Calculated properties

crystal  case  functional  remark  result
amorphous SiO<sub>2</sub> with a surface OH density of 4.1 nm⁻²  N atom (in C4H12NSi; bonded to 2 C and Si; accepting an H bond from O) of the adsorbed product of the step O-H* + SiMe2(NMe2)2 → O-SiMe2(NMe2)* + HNMe2, adsorbate coverage of 0.69 per nm²  r2SCAN on r2SCAN+rVV10 geometries  one small patch, and a learned potential made the glass; the surface is metastable, as it has a lower form; the product may have lower forms  ground-state partial charge on N from Bader analysis -1.49 e; final-state Bader charge of N, including the core-hole charge -1.32 e; Bader electrons gained by the adsorbate upon core-hole creation (overestimates the charge transfer) 0.13
reaction Rh(Me-amd)(CO)* → Rh(Me-amd)* + CO* on Al/Rh-terminated RhAl(110)  Me-amd: N,N'-dimethylacetamidinate  harmonic transition-state theory on RPBE//rev-vdW-DF2  -  log10(k<sub>f</sub>/s⁻¹) at 200 °C 4.5; log10(k<sub>f</sub>/s⁻¹) at 300 °C 6.0; log10(k<sub>f</sub>/s⁻¹) at 400 °C 7.1; log10 of the reverse rate coefficient in s⁻¹ per surface site at 300 °C, for unit coverages of the reacting species 9.3
loss of Cl⁻ from gaseous MoCl(CO)₅⁻ to give Mo(CO)₅  -  ωB97M-V//ωB97X-D3(BJ)  not checked against measurements  dissociation energy (T = 0 K) 2.43 eV
Si(100)-(2×1), with one H on each dimer atom  Zr atom (in Cl3Zr; bonded to 3 Cl, and to Si of the surface) of the adsorbed product of the step Si-H* + ZrCl4 → Si-ZrCl3* + HCl, coverage 0.85 per nm²  r2SCAN on r2SCAN+rVV10 geometries  the product may have lower forms  ground-state partial charge on Zr from Bader analysis 2.09 e